Computed values

- Mo (Im-3m), under a constant hydrostatic pressure of 8 GPa, in shear on (112) along [-1-11], other stresses relaxed, stress and strain counted from the hydrostatic state: r²SCAN min. Mo-Mo distance at max. stress (neighbors defined at zero strain) 2.6 angstrom, longest Mo–Mo bond length at peak stress (bonds as defined in the unstrained crystal) 3.38 angstrom
- monoclinic hafnia (P2$_1$/c, #14), $\mathrm{Sn_{Hf}}$ defect, neutral defects, 1 × 10²⁰ cm⁻³, directionally averaged: r2SCAN + T-matrix and Boltzmann transport (remark: this method missed its lab check; the host's anharmonic force constants fit less well than usual) loss of lattice thermal conductivity (LTC) at 300 K 5.4 %, added lattice thermal resistivity Δ(1/κ$_L$) at 300 K 4.4 m K/kW
- amorphous oxide with a metal composition of In:Ga:Zn = 2:1:1, O atom (neighbours Ga at 1.86 Å (which has 5 O), Zn at 1.87 Å (4 O), In at 2.05 Å (5 O); 2.51 Å from the defect) at an O vacancy (charge +2; the missing O was bonded to 2 In and 2 Zn; nearest metals Zn at 2.2 Å, Zn at 2.4 Å, In at 2.5 Å, In at 2.7 Å and Ga at 2.9 Å), 1 eV smearing, energy calibration from the experimental ZnO peak position: r2SCAN with a full core hole (remark: such values missed their lab check; a learned potential made the glass; includes a lasting rearrangement of the glass) E$_{onset}$ (O K-edge, σ = 0.25 Mb) 531.55 eV, E$_{centroid}$ (O K-edge XAS, 528–548 eV) 539.03 eV, oxygen K-edge absorption peak energy (1st of 5 peaks) 533.4 eV, energy of the 2nd of 5 peaks in the O K-edge XANES 535.5 eV, energy of the 3rd of 5 peaks in the O K-edge XAS spectrum 538.1 eV, location of the 4th of 5 maxima in the O K-edge absorption cross-section 541.8 eV
- H-covered Si(001)-2×1 with unrebonded SB steps, reaction Cl(g) + H* → HCl(g) (abstraction by a radical) at a surface Si atom at a step's edge, surface cell area 4.73 nm²: rev-vdW-DF2//r2SCAN+rVV10 (remark: r2SCAN+rVV10 missed its lab check on barriers; a barrierless path may exist; other bonds change too) transition-state energy relative to the separated reactants -1.02 eV, reverse barrier height with respect to the products in their adsorbed state 0.37 eV
- clean Ag(111) single-crystal surface, ordered monolayer of the phosphonic acid C12H27O3P (R-PO(OH)2 → RPO3H* + ½ H2, R = dodecyl), 3.47 molecules/nm², 1 per cell: BEEF-vdW on rev-vdW-DF2 geometries (remark: this kind of calculation missed its lab check; such changes were mostly too negative) work function difference (coated minus uncoated) -0.40 eV
- a-InGaZnO$_4$, Zn atom (bonded to 4 O; 3.66 Å from the defect) at interstitial H (charge -1; as a hydroxyl; nearest metals Zn at 2.1 Å, Ga at 2.4 Å, In at 2.5 Å, Zn at 2.6 Å and Zn at 2.7 Å): r²SCAN (remark: such values missed their lab check; a learned potential made the glass; metals trap two of the electrons, and in HSE06 such forms are almost never as stable as charge +1; includes a lasting rearrangement of the glass; the sign means little, as η is near 1) electric quadrupole interaction constant C_Q(⁶⁷Zn) -17.5 MHz, asymmetry parameter of the nuclear quadrupole interaction 0.94
- amorphous In-Zn-O with In:Zn = 1:3, O atom (bonded to 1 In and 3 Zn; 1.64 Å from the defect) at interstitial H (charge +1; as a hydroxyl; nearest metals Zn at 2.1 Å, Zn at 2.4 Å, In at 2.6 Å, In at 2.7 Å and Zn at 2.7 Å): r²SCAN (remark: such values missed their lab check; a learned potential made the glass; includes a lasting rearrangement of the glass) ¹⁷O quadrupole coupling C_Q (eQV_zz/h) -3.74 MHz, asymmetry parameter of the nuclear quadrupole interaction 0.21
- wurtzite gallium(III) nitride, $\mathrm{Ge_{Ga}}$-$\mathrm{H_{i}}$ associate, charge 0, Cs symmetry, local vibrational mode: the 3rd highest of 3: PBEsol at r2SCAN's lattice harmonic frequency 1212 cm^-1
- diamond cubic Si (Fd-3m), Sn on Si's site next to interstitial C, charge 0, Cs symmetry, local vibrational mode: the 2nd highest of 3: r²SCAN harmonic frequency 883 cm^-1, harmonic wavenumber for a supercell of 64 lattice sites with single-k-point sampling 900 cm^-1, harmonic frequency with ¹³C substituted for ¹²C at the defect C atom 858 cm^-1, harmonic vibrational frequency with silicon-30 substituted for silicon-28 at a site 1.74 Å from the defect's carbon atom 878 cm^-1
- gas-phase reaction GeH3Cl → GeH2Cl + H: a collision-limit estimate on CCSD(T)//PBE0-D3(BJ) (remark: not checked against measurements) upper bound on log10(k∞/s⁻¹) at 200 °C -21.6, upper bound on log10(k∞/s⁻¹) at 300 °C -14.8, upper bound on log10(k∞/s⁻¹) at 400 °C -10.0
- ScIrGe (Pnma, #62), at the r2SCAN equilibrium geometry, lattice constants ordered b < a < c: HSE (remark: its Fermi surface is small, so slight doping could change this greatly) ballistic conductance per unit area across the (001) plane 0.0465 ×10¹⁵ S/m², ballistic conductance per unit area across the (100) plane 0.0394 ×10¹⁵ S/m², ballistic conductance per unit area across the (010) plane 0.0490 ×10¹⁵ S/m², ballistic conductance per unit area across the (110) plane 0.0463 ×10¹⁵ S/m², ballistic conductance per unit area across the (101) plane 0.0447 ×10¹⁵ S/m², ballistic conductance per unit area across the (011) plane 0.0508 ×10¹⁵ S/m²
- ring opening of SiH$_2$(SiH$_2$)$_3$ (an amorphous Si cluster model) by HF$_2$⁻ in aqueous solution at the Si-Si bond of SiH$_2$-SiH$_2$, 3 added explicit waters, c(etchant) = 1 mol/L, along the associative path: DLPNO-CCSD(T)/CBS//B3LYP-D4 plus ωB97M-V/SMD solvation (remark: this method missed its lab check; the change with temperature is unreliable) log10 k (Eyring, per bond, k in s⁻¹, 80 °C, 1 M etchant) 2.1
- clean Si(001)-(2×1) capped with a single atomic layer of Sb, reaction Sn (adatom) + Sb (top layer) → Sn (top layer) + Sb (adatom) (an adatom's exchange into the top layer), surface cell area 2.36 nm²: HSE06-D3(BJ)//r2SCAN+rVV10 (remark: not checked against measurements; a spin crossing wasn't calculated; the path was followed in a higher electronic state) E$_{act}$ 1.20 eV, barrier for the reverse reaction 0.43 eV
- transition state of the gas-phase reaction CoCp2 + Si(NH2)4 → Co(NHSi(NH2)3)Cp + CpH, quartet path; second reactant: a molecular model of an amino group; surface modeled: silicon nitride: ωB97X-D3(BJ) (remark: another of the model's groups binds in the highest saddle, which may lie too low) incipient H–C bond distance 1.29 angstrom, BO_Mayer(H–C) of the forming bond 0.61
- gas-phase reaction Al(CH3CH(CH3)O)(CH3)2 + SiF(OH)(OSiH3)2 → Al(OSiF(OSiH3)2)(CH3CH(CH3)O)(CH3) + CH4, second reactant: a molecular model of a silanol beside a fluoride; surface modeled: silica: transition-state theory with Eckart tunneling on r2SCAN-D4//ωB97X-D3(BJ) (remark: not checked against measurements; overstated, as the saddle lies below the reactants) log10 of the bimolecular rate constant in cm³/(molecule·s) at 100 °C (high-pressure limit) -12.6, log10 of the bimolecular rate constant in cm³/(molecule·s) at 200 °C (high-pressure limit) -13.8, log10 of the bimolecular rate constant in cm³/(molecule·s) at 300 °C (high-pressure limit) -14.6, log10 of the bimolecular rate constant in cm³/(molecule·s) at 400 °C (high-pressure limit) -15.1
- polar orthorhombic (Pca21) HfO2 with Al on 6.25% of the cation sites and compensating vacancies on 1.56% of the O sites, stress-free, one quasi-random Hf30Al2O63 cell, single domain, axis 1 the long one and 3 along the polarization as counted from fluorite: r²SCAN (remark: not checked against measurements) d33 piezoelectric coefficient -1.4 pm/V, d31 piezoelectric coefficient -5.6 pm/V, d32 piezoelectric coefficient -1.7 pm/V, d15 piezoelectric coefficient -6.2 pm/V, d24 piezoelectric coefficient 11.3 pm/V, piezoelectric strain coefficient d33,f of a laterally clamped film, along c -3.17 pm/V
- Al$_2$O$_3$/InAs(001) stack (In-terminated substrate), In atom (bonded to 4 As at 2.63 to 2.64 Å; 6.7 Å into the InAs from the interface) in a stack: PBEsol ΔSCF on HSE06 geometries (remark: atoms' shifts narrowly missed their lab check; one small model of the interface) E$_B$ − ⟨E$_B$⟩ for In 3d (average taken inside the InAs) 0.01 eV, initial-state In 3d binding-energy shift with respect to the average line position in the InAs interior 0.01 eV, final-state screening component of the In 3d XPS shift from the mean line in the bulk-like region of the InAs 0.00 eV
- gaseous Bi(OH), name: hydroxobismuth: ωB97M-V//ωB97X-D3(BJ) (remark: the singlet is spin-contaminated, so the true gap is probably about twice this) electronic energy difference (singlet minus triplet) 0.23 eV
- amorphous Si$_3$N$_4$ with surface densities of 4.3 NH$_2$ and 4.3 NH per nm², reaction [C2H4S2]H* + HfCl4 → [C2H4S2]HfCl3* + HCl at a full inhibitor layer of 1,2-ethanedithiol (bound by ethanedithiol + NH2* → C2H5S2* + NH3; 3.4 per nm²), less one molecule per cell,, 1.16 nm² slab cell, gas phase at 10 Pa: transition-state theory on HSE06-D3(BJ)//r2SCAN+rVV10 (remark: not checked against measurements; a lower path may exist; its edge-sharing tetrahedra may be unusually reactive; one patch of a glass that a learned potential made; the reference layer relaxed to a lower form; the slab has a lower form; with estimated vibrations) log₁₀ of the net reaction rate per surface site (s⁻¹) at 150 °C, side reactions ignored -6.4, log₁₀ of the net reaction rate per surface site (s⁻¹) at 250 °C, side reactions ignored -2.7, log₁₀ of the net reaction rate per surface site (s⁻¹) at 350 °C, side reactions ignored -1.5
- isolated neutral Y–Pt atom pair, lowest-energy electronic solution found, classical scattering integral over the repulsive part of the pair potential, energy as E$_{CM}$: scalar-relativistic Hartree-Fock (remark: not checked against measurements) cross section for momentum transfer at an energy of 100 eV 4.99 Å², cross section for momentum transfer at an energy of 300 eV 3.33 Å², cross section for momentum transfer at an energy of 1000 eV 1.96 Å², cross section for momentum transfer at an energy of 3000 eV 1.08 Å²
- monoclinic ZrO$_2$(-111), hydroxylated (4.5 bridging OH per nm²), reaction RuCp2 → Ru(C5H5)* + C5H5* (RuCp2 = bis(cyclopentadienyl)ruthenium), 1.33 nm² slab cell, gas phase at 10 Pa: transition-state theory on ωB97M-V//r2SCAN+rVV10 (remark: r2SCAN+rVV10 missed its lab check on sticking probabilities; the product can fall back, so it assumes a further step that takes 1 s; the saddle may be that of another motion; with estimated vibrations) log₁₀ of the net reaction rate per surface site (s⁻¹) at 150 °C, side reactions ignored -19.4, log₁₀ of the net reaction rate per surface site (s⁻¹) at 250 °C, side reactions ignored -18.1, log₁₀ of the net reaction rate per surface site (s⁻¹) at 350 °C, side reactions ignored -17.3, log₁₀ of the net reaction rate per surface site (s⁻¹) at 450 °C, side reactions ignored -16.6
- gas-phase reaction [Ti(NMe2)4]2 → 2 Ti(NMe2)4: r2SCAN-D4//PBE0-D3(BJ) (remark: not checked against measurements; the dimer is a loose pair) enthalpy change of dissociation at 298 K 23.5 kJ mol⁻¹
- self-trapped-hole peroxide center with net charge +2 in amorphous In-Ga mixed oxide ([In]:[Ga] = 2:1), within a few Å of a VBM O site, initial bond lengths: O–Ga 1.81 Å, O–In 2.08 and 2.14 Å: HSE (remark: a learned potential made the glass; not checked against measurements, and a related check on crystals missed; one site in one model) transition level ε(2+/0) measured down from the CBM 1.13 eV, transition level ε(2+/0) measured from the VBM 1.25 eV
- dissociative attachment of a free electron to SiF$_2$BrI (gas phase, products SiF$_2$Br⁻ and I): PBE0-D3(BJ)//ωB97X-D3(BJ) (remark: not checked against measurements) thermochemical onset at 0 K 0.56 eV
- Si-terminated ZrSi$_2$(021) with one Zr atom 1.1 Å below the surface replaced by Ta, axes c < a < b: rev-vdW-DF2 vertical offset of Ta above the highest atoms of the clean substrate -1.29 angstrom, Ta displacement from the ideal lattice site 0.20 angstrom, shortest Ta–Si distance 2.62 angstrom, Bader charge of the tantalum atom 0.91 e, maximum atomic displacement d$_{max}$ in the host 0.16 angstrom
- zinc-blende GaP (F-43m), interstitial Cu, charge +1, no free-carrier scattering, 1e20 defects/cm³: PBEsol (partly with r2SCAN force constants) + T-matrix and Boltzmann transport (remark: the same calculation in r2SCAN missed its lab check on dopants that give free carriers; the defect's scattering is probably a little low; may not be converged in the phonon mesh) κ$_L$ at 200 K 48.7 W/mK, κ$_L$ at 400 K 26.7 W/mK, κ$_L$ at 600 K 19.0 W/mK
- the gas-phase dissociative ionization e⁻ + NbO(NH2) → Nb(NH2)⁺ + O + 2 e⁻: r2SCAN-D4//ωB97X-D3(BJ) (remark: not checked against measurements) thermochemical onset at 0 K 14.07 eV
- amorphous In-Ga-O with In:Ga = 1:2, O atom (bonded to 2 In and 1 Ga at 1.79 to 2.14 Å), pristine, quenched model 2: r2SCAN with semicore states (remark: such values missed their lab check; a learned potential made the glass) ¹⁷O quadrupole coupling C_Q (eQV_zz/h) 4.74 MHz
- the gas-phase dissociation SnMeI3 → SnI3 + CH3: B2GP-PLYP-D3(BJ)//ωB97X-D3(BJ) (remark: not checked against measurements) dissociation energy at 0 K 2.54 eV
- Σ3 (112)[1-10] symmetric tilt grain boundary in CsCl-type RuAl: r²SCAN largest interstitial void radius, measured to the nearest nucleus 1.87 angstrom
- isolated neutral Cr–Tl atom pair, most stable electronic state found: scalar-relativistic r2SCAN excitation energy from the lowest to the next electron configuration found at 2 Å 0.16 eV, excitation energy from the lowest to the next electron configuration found at 2.2 Å 0.03 eV, excitation energy from the lowest to the next electron configuration found at 2.4 Å 0.10 eV, excitation energy from the lowest to the next electron configuration found at 2.6 Å 0.23 eV
- isolated neutral As–Pb atom pair, lowest electronic state found, unrestricted calculation: scalar-relativistic r2SCAN N$_α$ − N$_β$ at R = 0.35 Å 1, N$_α$ − N$_β$ at R = 0.45 Å 3, N$_α$ − N$_β$ at R = 0.5 Å 3, N$_α$ − N$_β$ at R = 0.6 Å 3, N$_α$ − N$_β$ at R = 0.7 Å 1, N$_α$ − N$_β$ at R = 0.8 Å 1